Simulation summary

Task: estimate the PBE result for the (001) surface plane of monoclinic zirconium dioxide (slab thickness = 10.4 Å) (remark: doubtful: it includes the strain energy of another functional's geometry).
Answer: surface formation energy 1.2 J/m²
In experiments on ZrO2 (monoclinic, P21/c), the mean surface energy is 2.9 J/m² (surface enthalpy, hydrated surface, averaged over facets, calorimetry on nanoparticles).

Task: estimate the PBEsol result for a neutral Te self-interstitial (Te_i) in rhombohedral PtTe [R-3m] (28-atom host supercell).
Answer: density of electronic states g(E) within roughly 0.4 eV on either side of the Fermi level 0.436 states/eV per atom

Task: estimate the PBE result for Si-site Al (Al_Si) (site 3 of 11) in trigonal GeSi11 [P3m1] (sublattice concentration 1/44) (remark: doubtful).
Answer: total magnetic moment per cell 0.070 Bohr magnetons and maximum local spin moment 0.004 Bohr magnetons

Task: estimate the RPBE result for rhombohedral TiAl3O6 [R3].
Answer: calculated E_gap 0.0 eV

Task: estimate the PBE+D3 result for the (001) surface plane of tetragonal tellurium dioxide (TeO2) [P43212] (slab thickness = 7.4 Å).
Answer: CBM depth below vacuum 2.7 eV

Task: estimate the PBE result for In4Sb2AsP [P-42m] (remark: doubtful).
Answer: Debye temperature from elastic constants 200.3 K

Task: estimate the PBE+D3(BJ) result for ZrTiSeS5 [Pm].
Answer: hole eff. mass (directional harmonic avg.) 0.620 m0

Task: estimate the LDA result for the (111) surface plane of fcc cobalt (slab thickness = 10.0 Å) (remark: doubtful: it includes the strain energy of another functional's geometry).
Answer: surface formation energy 3.0 J/m²
In the lab, Co (Fm-3m) shows a mean surface energy of 2.282 J/m² (high temperature, near melting point).

Task: estimate the HSE06 result for the (010) surface plane of orthorhombic titanium dioxide (TiO2) [Pnma] (slab thickness = 3.8 Å).
Answer: calculated E_gap 5.2 eV
Experiment gives TiO2 (TiO2(B)) a band gap of 3.0 eV (n-type).

Q: What does PBEsol give for the (110) surface of MnFe2Ni3 [Pmmm] (6.1 Å film) (remark: doubtful)?
A: The density of electronic states g(E) within roughly 0.2 eV on either side of the Fermi level is 0.992 states/eV per atom.

Q: What does r2SCAN give for orthorhombic Hf4CN3 [Cmmm]?
A: The a-axis length is 6.434 Å, the unit-cell edge length b is 9.085 Å and the unit-cell edge length c is 3.209 Å.

Q: What does PBE give for a neutral vacant Se site (Va_Se) (site 1 of 3) in monoclinic Cd8S4Se3Te [Pm] (32-atom host supercell)?
A: The mean radial shift ⟨Δr⟩ of the defect's first neighbours (negative if inward) is -0.265 Å and the max. displacement of host atoms is 0.826 Å.

Task: estimate the LDA result for monoclinic ZrScAg3Hg3 [Pm] (remark: doubtful: it includes the strain energy of another functional's geometry).
Answer: formation energy referenced to the P-6m2 phases of ZrScHg6 and ZrScAg6 -32.80 meV per atom

Task: estimate the r2SCAN result for Ge-site P (P_Ge) (site 2 of 2) in trigonal Si3CGe2 [P3m1] (P doping level: 12.5%).
Answer: density of electronic states g(E) within roughly 0.4 eV on either side of the Fermi level 0.159 states/eV per atom

Task: estimate the PBEsol result for tetragonal Sc2Se2Te [I-4m2].
Answer: a-axis length 4.077 Å, unit-cell edge length c 16.78 Å, ρ_calc 4.471 g/cc, average nearest-neighbor distance 2.637 Å and minimum nearest-neighbour distance 2.541 Å

Q: What does MACE-MPA-0 (machine-learned potential) give for a 2D form of Na2ReI4Br2?
A: The E_form is -0.8 eV atom⁻¹.